First-principles data

Ca$_2$Cu$_3$O$_5$ (Cmmm) by HSEsol -> density of states within about 0.4 eV of the Fermi level 0.197 states/eV per atom
LuPd$_3$Au (Cm) by PET-OMat-S (machine-learned potential) -> shear modulus (Hill average) 40.00 GPa, Young's modulus (Hill average) 108.9 GPa, highest zone-centre vibration of the computed cell 153.0 cm⁻¹, energy of mixing from LuPd4 and LuAu4 in the I4/m structure -18.70 meV/atom, Poisson's ratio (Hill average) 0.362, longitudinal speed of sound in a polycrystal 3.734 km/s
La$_2$Rh$_3$ZnP$_4$ (P$\bar{4}$m2), neutral vacancy on the P sublattice (site 2 of 3), 30-atom cell by MS-B86bl -> density of states within about 0.4 eV of the Fermi level 0.395 states/eV per atom
Fe$_4$CoSi, film with its surfaces parallel to the (101) planes, about 11 Å thick (on the ordered crystal's own axes), with Ni for the outermost Fe by HSE06 -> calculated band gap 0.00 eV